Simulation summary

Q: What does MACE-MPA-0 (machine-learned potential) give for Ni7Zn intermetallic [Fm-3m]?
A: The Hill-averaged shear modulus GH is 81.79 GPa, the Hill Young's modulus EH is 214.4 GPa, the C11 is 249.1 GPa, the C12 is 158.7 GPa, the C44 is 121.6 GPa and the Poisson's ratio (Voigt–Reuss–Hill average) is 0.311.